Computed values

Crystal  Symmetry  Functional  Remark  Energy of mixing from In2GaP2As and In2AlP2As in the I-4m2 structure [meV/atom]
In4AlGaP4As2  C222  HSE06  doubtful: it includes the strain energy of another functional's geometry  0.474